the reaction 3 Al(N(CH3)2)3(g) + 2 NiCp(NO)(g) + 9/2 H2(g) → Ni2Al3(s) + 2 CpH(g) + 3 HN(CH3)2(g) + 6 CH3NCH2(g) + 2 NH3(g) + 2 H2O(g) was studied in r²SCAN+rVV10//rev-vdW-DF2 (remark: this method missed its lab check, putting depositions too far uphill), where its E_elec(products) − E_elec(reactants) equals -0.29 eV, its Gibbs free energy of reaction at 200 °C and 1 bar partial pressure of each gas equals -4.91 eV, its Gibbs free energy of reaction at 300 °C and 1 bar partial pressure of each gas equals -5.92 eV and its Gibbs free energy of reaction at 400 °C and 1 bar partial pressure of each gas equals -6.91 eV. Within optB88-vdW//rev-vdW-DF2, the reaction 2 MoCp2Cl2(g) + 10 N2H4(g) → Mo(s) + MoCl4(g) + 20 HCN(g) + 20 H2(g) (remark: this method missed its lab check, putting depositions too far uphill) is found to have an E_elec(products) − E_elec(reactants) of 21.07 eV, a Gibbs free energy of reaction at 200 °C and 1 bar partial pressure of each gas of -4.82 eV, a Gibbs free energy of reaction at 300 °C and 1 bar partial pressure of each gas of -9.01 eV and a Gibbs free energy of reaction at 400 °C and 1 bar partial pressure of each gas of -13.25 eV. Within optB88-vdW//rev-vdW-DF2, the reaction Cu(hfac)(cod)(g) + 8 O3(g) + 5/2 H2(g) → Cu(s) + cod(g) + 5 CO2(g) + 8 O2(g) + 6 HF(g) (cod: 1,5-cyclooctadiene, hfac: hexafluoroacetylacetonate) (remark: this method missed its lab check, putting depositions too far uphill) is found to have an E_elec(products) − E_elec(reactants) of -30.07 eV, a Gibbs free energy of reaction at 200 °C and 1 bar partial pressure of each gas of -35.95 eV, a Gibbs free energy of reaction at 300 °C and 1 bar partial pressure of each gas of -37.24 eV and a Gibbs free energy of reaction at 400 °C and 1 bar partial pressure of each gas of -38.50 eV. Within r²SCAN+rVV10//rev-vdW-DF2, the reaction 1/2 [ScCl3]2(g) + 4 SiH4(g) → ScSi(s) + 3 SiH3Cl(g) + 7/2 H2(g) (remark: this method missed its lab check, putting depositions too far uphill) is found to have an E_elec(products) − E_elec(reactants) of 1.26 eV, a Gibbs free energy of reaction at 200 °C and 1 bar partial pressure of each gas of 0.17 eV, a Gibbs free energy of reaction at 300 °C and 1 bar partial pressure of each gas of -0.04 eV and a Gibbs free energy of reaction at 400 °C and 1 bar partial pressure of each gas of -0.25 eV.